Calculated properties

formula	symmetry	case	functional	remark	result	lab value
RbU3O9 (rubidium uranium oxide)	P6/mmm, #191	-	DFT (r2SCAN)	-	ρ_calc 6.75 g cm⁻³; decomposition energy ΔE_d (compound minus competing phases) 27 meV atom⁻¹; cohesive energy per atom 6.51 eV per atom; electronic DOS g(E_F) 0.95 per eV per atom	-
RbGdO2 (rubidium gadolinium oxide)	R-3m, #166	-	PBEsol, at the ground state's structure	-	predicted Ce³⁺ 5d level position below the host CBM 0.23 eV	-
zincblende MgSe	-	-	a search for surface states (r2SCAN)	-	calculated in-gap extent of unoccupied surface states below the bulk CBM 0.00 eV; calculated in-gap extent of occupied surface states above the bulk VBM 0.07 eV; calculated combined extension of occupied and unoccupied surface states into the gap 0.07 eV	-
intermetallic FeIr3	I4/mmm, #139	-	DFT (r2SCAN)	-	average energy of a set of vacancies 2.17 eV	-
Zn26InS27 (zinc indium sulfide)	F-43m, #216	-	r2SCANh	-	E_form -0.98 eV per atom	-
Mg7Hg8AlO16 (magnesium mercury aluminum oxide)	C2/m, #12	-	r2SCANh	-	ρ_calc 8.27 g cm⁻³; decomposition energy ΔE_d (compound minus competing phases) 62 meV atom⁻¹	-
intermetallic TbCu2Al3	P6/mmm, #191	-	DFT (r2SCAN)	-	cell volume per atom 16.4 A^3/atom	-
GaAlAsP(012) surface	I212121, #24	-	r2SCAN+rVV10	-	surface formation energy 1.01 J/m2	-
Na15Ba12WAs16 (sodium barium tungsten arsenide)	P1, #1	-	r2SCAN+rVV10	-	rigidity modulus 20 GPa; Young's modulus E 50 GPa	-
ZrZn8Si7Sb4As12	P1, #1	-	r2SCANh	-	calculated bandgap energy 1.39 eV	-
Zr5BN4	I4/m	neutral N vacancy	r2SCAN with the RPA's correction	-	nitrogen vacancy energy E_vac with the random-phase approximation (RPA) correction 3.48 eV	-
Ag2PbHgSe3S	Cm, #8	-	hybrid DFT (HSE06)	-	calculated bandgap energy 0.00 eV	-
Cu2HgSnTe2S2	C2, #5	-	DFT (r2SCAN)	-	E_form -0.27 eV per atom	-
cubic PbTiO3	Pm-3m	-	HSE06 with spin-orbit coupling where it matters, at 300 K	-	electron density-of-states effective mass (HSE06) 3.78 m_0	-
ZrCuSiP	P4/nmm	(001) surface	RPA, on RPBE's structures	-	adsorption energy of CO in the random phase approximation -0.81 eV	-
ZnGaAsS	R3m	Zn on Ga's site	r2SCAN, against HSE06's band edges	-	defect acceptor level above the valence band edge 0.12 eV; ionisation energy of the defect's deepest level with respect to the closer band edge 0.12 eV	-
Pb2SnO4 (lead tin oxide)	P42/mbc, #135	-	DFT (r2SCAN)	-	ρ_calc 8.06 g cm⁻³; decomposition energy ΔE_d (compound minus competing phases) -24 meV atom⁻¹; cohesive energy per atom 4.43 eV per atom	-
Y2Cu2Ge3 (yttrium copper germanide)	Cmcm, #63	-	DFT (r2SCAN)	-	rigidity modulus 68 GPa; Young's modulus E 167 GPa	-
In2SnSe4 (indium tin selenide)	Fddd, #70	-	r2SCAN+rVV10	-	cell volume per atom 27.9 A^3/atom	-
AgCuZnGeSe4	I-4, #82	-	r2SCAN+rVV10	-	cell volume per atom 22.9 A^3/atom	-
Ag2HgGeTeSe3	Cm, #8	neutral vacant Ag site (Va_Ag), Ag-rich conditions	r2SCAN+rVV10	-	energy of formation 0.32 eV	-
intermetallic Na3Ba7Ir2	Cmmm, #65	-	DFT (r2SCAN)	another defect is cheaper	lowest formation energy of an A_B + B_A antisite defect pair 0.72 eV	-
C14 Laves phase BaMg2	-	-	r2SCAN+rVV10	-	E_form -0.10 eV per atom	formation enthalpy -6.4 kJ/mol (MgZn2 type (C14), 298 K)
BaSiN2	Cmce, #64	-	hybrid DFT (HSE06)	-	n-type Fermi surface complexity factor N_v*K* from HSE06 3.9; minimum eigenvalue of the electron effective mass tensor at the HSE06 level 0.74 m_0; HSE06 electron effective mass along the heaviest direction 1.14 m_0; min[E_CB2(k) − E_CB1(k)] for k near the CBM (HSE06) 0.01 eV; assured HSE06 conduction-band complexity factor 3.9; assured electron density-of-states effective mass (HSE06) 2.35 m_0	-
intermetallic BaAuTl3	I4mm, #107	-	DFT (r2SCAN)	-	ρ_calc 10.37 g cm⁻³; decomposition energy ΔE_d (compound minus competing phases) 4 meV atom⁻¹; cohesive energy per atom 2.75 eV per atom; electronic DOS g(E_F) 0.52 per eV per atom	-
SiAsS	Pnna	-	hybrid DFT (HSE06)	-	calculated bandgap energy 2.99 eV	-
La2Ti2SiO9	C2/m, #12	-	an optimally tuned hybrid with spin-orbit coupling	-	calculated bandgap energy 4.75 eV	-
HfZrO4	Cmmm	-	HSEsol	-	E_form -3.65 eV per atom	-
KFeP	P4/nmm	-	r2SCAN+rVV10	-	cell volume per atom 26.2 A^3/atom	-
paraguanajuatite (Bi2Se3)	-	-	the study of doping limits (r2SCAN+rVV10, against HSE06's band edges)	-	n-type pinning energy below the CBM -0.31 eV; E_pin(p-type) − E_VBM -0.11 eV	-
CaLaFeWO6	P21, #4	-	r2SCAN+U	-	E_form -2.76 eV per atom	-
In2TeS4	I4/m	(121) surface	DFT (r2SCAN)	-	surface formation energy 0.33 J/m2	-